Computed values

rev-vdW-DF2 gives Ir bulk self-diffusion (remark: the same calculation in r2SCAN missed its lab check) a migration barrier of the Ir vacancy of 2.59 eV and a migration barrier of the Ir self-interstitial of 0.09 eV.